Computed values

| compound | system | theory | remark | work function Φ [eV] |
|---|---|---|---|---|
| ordered HfSe0.25S0.75Te | two-dimensional crystal | WC | doubtful | 4.75 |
| MoC | slab cut parallel to the (11-20) plane, thickness ≈ 7 Å, Si substituted for the outermost C | PBEsol | - | 4.82 |
| Cu2Sb | (100) film, about 8 Å thick, with Mn for the outermost Cu | LDA | - | 4.55 |
| As2Se3 | neutral V(As) defect (6-fold site) in a sheet, cell size N_atoms = 30 | LDA | doubtful | 5.41 |